Calculated properties

According to r2SCAN+rVV10, BaCdBi2 (I4/mmm, no. 139) has a DOS at E_F of 0.16 per eV per atom.
According to DFT-r2SCAN, YMnSi (Pnma, no. 62) has a DOS at E_F of 0.79 per eV per atom.
At the DFT-r2SCAN level, CrMnCoGa (F-43m, no. 216) shows a DOS at E_F of 0.35 per eV per atom.
According to DFT-r2SCAN, U4Al7Si5 (I4/mmm) has a DOS at E_F of 0.61 per eV per atom.